First-principles data

We ran r²SCAN+rVV10 on ordered Cs0.2K0.8I (space group Immm, No. 71) and found that its calculated VBM–CBM gap is 4.45 eV.